Task: estimate the r2SCAN+rVV10 result for the (001) surface of Tl2CuTaTe4 (C2/c).
Answer: E_surf 0.2 J/m^2

Q: What does r2SCAN+U+rVV10 give for the (11-2) surface of SrO2 (P2/c)?
A: The E_surf is 0.8 J/m^2.

Task: estimate the r²SCAN result for the (331) surface plane of MgNiIn (F-43m) (spin-paired calculation).
Answer: E_surf 1.0 J/m^2

Task: estimate the r2SCAN+rVV10 result for the (110) surface plane of Cd6Te5S (P-421m).
Answer: E_surf 0.4 J/m^2

Q: What does r²SCAN give for the (001) surface plane of LaDy5Al6O18 (Pmc21)?
A: The E_surf is 1.7 J/m^2.

Task: estimate the r²SCAN result for the (112) surface plane of TiW2B4 (Immm).
Answer: E_surf 2.5 J/m^2

Task: estimate the r²SCAN result for the (130) surface of Na2CrGe8Te11 (P1).
Answer: E_surf 0.2 J/m^2

Task: estimate the r²SCAN result for the (0001) surface plane of AgNb3S6 (P63/mcm).
Answer: E_surf 0.3 J/m^2